Computed values

Q: What does r²SCAN give for Fe6SiB in P21/m?
A: The density is 7.00 g/cc, the energy above the lowest-energy combination of other phases is 120 meV/atom, the cohesive energy Ec is 4.94 eV/atom and the Fermi-level density of states is 0.48 per eV per atom.

Task: estimate the r2SCAN+rVV10 result for Hf3MoAs6 in Pmc21.
Answer: density 9.80 g/cc, energy above the lowest-energy combination of other phases 45 meV/atom and Fermi-level density of states 0.19 per eV per atom

Q: What does r2SCAN+U+rVV10 give for Mn2WO7 in P21/c?
A: The density is 6.47 g/cc and the energy above the lowest-energy combination of other phases is 46 meV/atom.

Q: What does r²SCAN give for Ba3RuP3 in Cmce?
A: The density is 4.83 g/cc, the energy above the lowest-energy combination of other phases is 212 meV/atom, the cohesive energy Ec is 4.21 eV/atom and the Fermi-level density of states is 0.33 per eV per atom.

Q: What does r2SCAN+U give for Cu5O4 in P4/mbm?
A: The density is 6.38 g/cc and the energy above the lowest-energy combination of other phases is 35 meV/atom.

Q: What does r2SCAN+U+rVV10 give for Cu2FeGa3O7 in R3m?
A: The density is 5.91 g/cc and the energy above the lowest-energy combination of other phases is 80 meV/atom.

Task: estimate the r2SCAN+rVV10 result for ordered ZnSnAs1.5P0.5 in P-3m1.
Answer: density 5.84 g/cc, energy above the lowest-energy combination of other phases 221 meV/atom, cohesive energy Ec 2.91 eV/atom and Fermi-level density of states 0.40 per eV per atom

Task: estimate the r²SCAN result for NaCaP in P4/nmm.
Answer: density 2.27 g/cc, energy above the lowest-energy combination of other phases 36 meV/atom and cohesive energy Ec 3.14 eV/atom

Q: What does r²SCAN give for Ta6Mo12Ga5AlB24 in P-62m?
A: The density is 9.29 g/cc, the energy above the lowest-energy combination of other phases is 56 meV/atom, the cohesive energy Ec is 6.37 eV/atom and the Fermi-level density of states is 0.41 per eV per atom.

Task: estimate the r2SCAN+rVV10 result for BaMn2Te2S in Pmmn.
Answer: density 4.79 g/cc, energy above the lowest-energy combination of other phases 30 meV/atom and cohesive energy Ec 4.11 eV/atom

Task: estimate the r²SCAN result for Nb3Ag5 in P-1.
Answer: density 9.65 g/cc, energy above the lowest-energy combination of other phases 21 meV/atom, cohesive energy Ec 4.18 eV/atom and Fermi-level density of states 0.65 per eV per atom

Q: What does r2SCAN+rVV10 give for NbTe5 in Cmcm?
A: The density is 6.27 g/cc, the energy above the lowest-energy combination of other phases is 62 meV/atom, the cohesive energy Ec is 3.47 eV/atom and the Fermi-level density of states is 0.40 per eV per atom.

Task: estimate the r2SCAN+rVV10 result for 3R-AgGaO2.
Answer: density 7.35 g/cc, energy above the lowest-energy combination of other phases -67 meV/atom and cohesive energy Ec 4.44 eV/atom

Q: What does r2SCAN+rVV10 give for Ir2WO7 in Pc?
A: The density is 10.24 g/cc, the energy above the lowest-energy combination of other phases is 82 meV/atom, the cohesive energy Ec is 5.80 eV/atom and the Fermi-level density of states is 0.36 per eV per atom.

Task: estimate the r2SCAN+rVV10 result for ZnTi2GeS6 in P-3m1.
Answer: density 3.86 g/cc, energy above the lowest-energy combination of other phases 185 meV/atom, cohesive energy Ec 4.39 eV/atom and Fermi-level density of states 0.22 per eV per atom

Task: estimate the r²SCAN result for Rh4O3 in P321.
Answer: density 9.44 g/cc, energy above the lowest-energy combination of other phases 104 meV/atom, cohesive energy Ec 4.86 eV/atom and Fermi-level density of states 0.44 per eV per atom